DFT results

HSE predicts that a cobalt dopant on an osmium site in PuOsB<sub>4</sub> [Cmmm, no. 65] (1 in every 4 substituted) (remark: not the ground state) has a density of states within about 0.4 eV of the Fermi energy of 0.105 states/eV per atom, a spin polarisation of the electronic states near the Fermi level of 19.59 %, a total magnetic moment per cell of 19.07 Bohr magnetons and a maximum local spin moment of 4.386 Bohr magnetons.
HSE12+SOC predicts that gamma titanium aluminide has a density of states within about 0.4 eV of the Fermi energy of 0.513 states/eV per atom.
GGA-PBEsol gives an aluminum dopant on a nickel site (next to 9 Ni and 3 Pd) in PdNi<sub>5</sub> [P-62m, no. 189] (1 in every 30 substituted) a density of states within about 0.4 eV of the Fermi energy of 1.537 states/eV per atom, a spin polarisation of the electronic states near the Fermi level of -66.84 %, a total magnetic moment per cell of 19.97 Bohr magnetons and a maximum local spin moment of 0.723 Bohr magnetons.
BLYP predicts that an yttrium dopant on a gold site in A15 Ta<sub>3</sub>Au (1 in every 8 substituted) has a density of states within about 0.4 eV of the Fermi energy of 1.072 states/eV per atom.
mBEEF predicts that a thallium dopant on a gallium site (4-fold site) in Sr<sub>2</sub>Ni<sub>4</sub>Ga<sub>3</sub>Sn [C222, no. 21] (1 in every 9 substituted) has a density of states within about 0.4 eV of the Fermi energy of 0.546 states/eV per atom.
DFT-LDA gives Sc<sub>3</sub>PdAl<sub>3</sub>Si<sub>2</sub> [P31m, no. 157] a density of states within about 0.4 eV of the Fermi energy of 0.433 states/eV per atom.
HSE predicts that a gold dopant on a copper site (site 2 of 2) in Ag<sub>5</sub>Cu<sub>3</sub> [Pmm2, no. 25] (1 in every 12 substituted) has a density of states within about 0.4 eV of the Fermi energy of 0.228 states/eV per atom.
r²SCAN predicts that a neutral palladium vacancy (14-fold site) in V<sub>3</sub>Pd<sub>4</sub> [P6/mmm, no. 191] (calculated in a cell of 28 atoms) has a density of states within about 0.4 eV of the Fermi energy of 0.932 states/eV per atom.
MN15-L predicts that B<sub>4</sub>NP<sub>2</sub>As [Cm, no. 8] has a density of states within about 0.4 eV of the Fermi energy of 0.043 states/eV per atom.
GGA-PBEsol gives Ga substituting for Pt in RhPtCu2 [P4/mmm] (1 in 8) a density of states within about 0.4 eV of the Fermi energy of 1.244 states/eV per atom.
HSE gives a lead dopant on a cobalt site in C15 NbCo<sub>2</sub> (1 in every 16 substituted) a density of states within about 0.4 eV of the Fermi energy of 0.748 states/eV per atom.
r²SCAN predicts that a zirconium dopant on a tungsten site in WRh<sub>3</sub> [P6<sub>3</sub>/mmc, no. 194] (1 in every 6 substituted) (remark: doubtful: the average over energy may be far from the value at the Fermi level itself, and can even change the other way) has a density of states within about 0.4 eV of the Fermi energy of 0.654 states/eV per atom.
HSE gives neutral zirconium on the nickel site (5-fold site) in Zr<sub>2</sub>PtNi<sub>3</sub>Si<sub>4</sub> [P-4m2, no. 115] (calculated in a cell of 40 atoms) a density of states within about 0.4 eV of the Fermi energy of 0.381 states/eV per atom.
vdW-DF-C09 gives an iodine dopant on a selenium site in MgCu<sub>2</sub>SnSe<sub>4</sub> [P-42m, no. 111] (12.5% I doping) a density of states within about 0.4 eV of the Fermi energy of 0.212 states/eV per atom.
HISS predicts that a copper dopant on a cobalt site (14-fold site) in Co<sub>6</sub>Al<sub>5</sub>Ge [Cmmm, no. 65] (5.56% Cu doping) has a density of states within about 0.4 eV of the Fermi energy of 0.256 states/eV per atom, a spin polarisation of the electronic states near the Fermi level of -14.80 %, a total magnetic moment per cell of 15.72 Bohr magnetons and a maximum local spin moment of 1.337 Bohr magnetons.
GGA-PBEsol gives a platinum dopant on a palladium site in La<sub>2</sub>Pd<sub>2</sub>Pb [P4/mbm, no. 127] (1 in every 12 substituted) a density of states within about 0.4 eV of the Fermi energy of 0.598 states/eV per atom.
MGGAC gives HfZr<sub>2</sub>Se<sub>2</sub>Te<sub>4</sub> [P1, no. 1] a density of states within about 0.4 eV of the Fermi energy of 0.136 states/eV per atom.
r²SCAN gives Li substituting for Cu in Ca4Cu [P-1] (1 in 6) a density of states within about 0.4 eV of the Fermi energy of 0.919 states/eV per atom.
r²SCAN gives Bi substituting for Pd in Pd2B [Pnnm] (1 in 16) a density of states within about 0.4 eV of the Fermi energy of 0.247 states/eV per atom.
BEEF-vdW predicts that K2IrBr6 [C2/m] has a density of states within about 0.4 eV of the Fermi energy of 0.647 states/eV per atom, a spin polarisation of the electronic states near the Fermi level of -30.37 % and a maximum local spin moment of 0.553 Bohr magnetons.
HSE gives a neutral Al vacancy (site 2 of 5) in Ni2CuAl5 [R3m] (32-atom cell) a density of states within about 0.4 eV of the Fermi energy of 0.338 states/eV per atom.
HSE gives Ge substituting for Si in LaRhSi [P213] (1 in 8) a density of states within about 0.4 eV of the Fermi energy of 0.311 states/eV per atom.
MS-PBEl gives NbWS<sub>3</sub>Se [P3m1, no. 156] a density of states within about 0.4 eV of the Fermi energy of 0.375 states/eV per atom.
GGA-PBEsol gives a tantalum dopant on a titanium site in TiNb<sub>2</sub> [I4/mmm, no. 139] (1 in every 9 substituted) a density of states within about 0.4 eV of the Fermi energy of 1.543 states/eV per atom.
GGA-PBEsol gives a germanium dopant on an aluminum site in CaNbIr<sub>2</sub>Al [I-4m2, no. 119] (1 in every 5 substituted) a density of states within about 0.4 eV of the Fermi energy of 0.727 states/eV per atom.
MS-PBEl gives Pd<sub>2</sub>CoNiGe<sub>2</sub> [P-4m2, no. 115] a density of states within about 0.4 eV of the Fermi energy of 0.452 states/eV per atom.
r²SCAN predicts that a cobalt dopant on a chromium site in MoCr<sub>2</sub> [Fd-3m, no. 227] (1 in every 16 substituted) has a density of states within about 0.4 eV of the Fermi energy of 1.251 states/eV per atom.
r²SCAN gives TiZr2Ga2 [P4/mbm] a density of states within about 0.4 eV of the Fermi energy of 0.586 states/eV per atom, a spin polarisation of the electronic states near the Fermi level of 7.86 %, a G<sub>H</sub> of 80.49 GPa, an isotropic Young's modulus in the Voigt–Reuss–Hill (VRH) scheme of 197.4 GPa, a c<sub>11</sub> of 210.9 GPa and a c<sub>12</sub> of 65.14 GPa.
v2-sregTM predicts that a neutral niobium vacancy in Hf<sub>2</sub>Nb<sub>2</sub>CN<sub>3</sub> [P4/mmm, no. 123] (calculated in a cell of 32 atoms) has a density of states within about 0.4 eV of the Fermi energy of 0.338 states/eV per atom.
r²SCAN gives a neutral zinc vacancy in ZrPd<sub>6</sub>Zn [P4/mmm, no. 123] (calculated in a cell of 32 atoms) a density of states within about 0.4 eV of the Fermi energy of 0.655 states/eV per atom.
r²SCAN+SOC predicts that Pt<sub>12</sub>GaSn<sub>3</sub> [P4/mmm, no. 123] has a density of states within about 0.4 eV of the Fermi energy of 0.368 states/eV per atom.
GGA-PBEsol predicts that Ca<sub>2</sub>Mg<sub>2</sub>Ag<sub>3</sub>Au<sub>5</sub>In<sub>4</sub> [Cm, no. 8] has a density of states within about 0.4 eV of the Fermi energy of 0.334 states/eV per atom and an enthalpy of mixing ΔH<sub>mix</sub> from the R-3m end members CaMgAu<sub>4</sub>In<sub>2</sub> and CaMgAg<sub>4</sub>In<sub>2</sub> of -19.45 meV per atom.